{"formula": "Cu Σ17(410) GB + 2 Cu vacancies (roomy site and tight site)", "xc": "PET-MAD (a learned potential, grain ang: 12.5, relaxed ang: 9)", "segregation energy per defect [eV]": -0.735, "volume expansion per unit boundary area [Å]": 0.455}